monoclinic TiNb3WOsB4 (space group Pm, No. 6) by DFT (r2SCAN) -> ΔHf -0.72 eV per atom
monoclinic Sc4Ti9C11 (space group C2/m, No. 12) by DFT (r2SCAN) -> ΔHf -0.86 eV per atom
Pb16HgZr15O48 (space group P1) by hybrid DFT (HSE06) -> ΔHf -2.38 eV per atom
Zn3HfZr5N9 (space group Cm) by DFT (r2SCAN) -> ΔHf -1.36 eV per atom
Gd5IrSb4 (space group I4/m) by r2SCAN+rVV10 -> ΔHf -1.09 eV per atom
cubic HgIr2Se4 (space group Fd-3m, No. 227) by DFT (r2SCAN) -> ΔHf -0.36 eV per atom
orthorhombic LiAl2O2N (space group Pnnm, No. 58) by r2SCAN+rVV10 -> ΔHf -2.54 eV per atom
orthorhombic Cu2SiSe3 (space group Imm2, No. 44) by hybrid DFT (HSE06) -> ΔHf -0.41 eV per atom
Ca2Zr3Ge4 (space group P21/c) by DFT-PBEsol -> ΔHf -0.78 eV per atom
Y12ScMg45 (space group R-3m) by DFT (r2SCAN) -> ΔHf -0.07 eV per atom
CsSrPt4Sn4 (space group P4/mmm) by r2SCAN+rVV10 -> ΔHf -0.57 eV per atom
rhombohedral Mo6Se7 (space group R3, No. 146) by DFT (r2SCAN) -> ΔHf -0.45 eV per atom
cubic TaRhGe (space group F-43m, No. 216) by DFT (r2SCAN) -> ΔHf -0.62 eV per atom
monoclinic Zn2GaPN4 (space group Pc, No. 7) by DFT (r2SCAN) -> ΔHf -0.61 eV per atom
orthorhombic MoAlSi (space group Fdd2, No. 43) by DFT (r2SCAN) -> ΔHf -0.40 eV per atom
orthorhombic AgMgAlS3 (space group C222_1, No. 20) by r2SCAN+rVV10 -> ΔHf -1.09 eV per atom